When an extra O atom in amorphous VN (begun with parallel moments, in one cell, at the highest saddle of the easiest endless path, with nearby atoms V 1.93, V 1.98, V 2.00 Å away) is calculated with PBEsol (remark: the magnetic state may change with the impurity at a site; a learned potential made the glass), the change in total magnetic moment of the supercell when O is added is 0.18 μ_B.
We ran r2SCAN on an O atom (bonded to 2 In, 1 Ga and 1 Zn; 3.82 Å from the defect) at interstitial H (charge -1; as a hydroxyl; nearest metals Ga at 2.3 Å, Ga at 2.4 Å, In at 2.7 Å, In at 2.8 Å and In at 3.0 Å) in amorphous In-Ga-Zn oxide (In:Ga:Zn = 2:3:1) (remark: such values missed their lab check; a learned potential made the glass; metals trap two of the electrons, and in HSE06 such forms are almost never as stable as charge +1; includes a lasting rearrangement of the glass) and found that its ¹⁷O QCC (C_Q) is -3.82 MHz and its electric-field-gradient (EFG) asymmetry η is 0.61.
When an O atom (bonded to 3 Ga; 3.39 Å from the defect) at an O vacancy (charge 0; the missing O was bonded to 3 Ga; nearest metals Ga at 1.6 Å, Ga at 1.8 Å, Ga at 2.1 Å, Ga at 3.1 Å and Ga at 3.3 Å) in a-Ga2O3 is calculated with HSE06 on r²SCAN geometries (remark: such values missed their lab check; a learned potential made the glass), the ¹⁷O QCC (C_Q) is 5.33 MHz.
When the band of the umbrella of CH3 bonded to three Mo (mixed with the antisymmetric deformation of CH3 bonded to three Mo; one mode per cell) at the reacting site after the step AlMe2(OiPr) → AlMe(OiPr)* + Me* on adsorbate-free Mo(110) (simulation cell of 1.1 nm²) is calculated with rev-vdW-DF2 (remark: not checked against measurements; the product may have lower forms), the out-of-plane IR intensity per cell is 8.3 km/mol.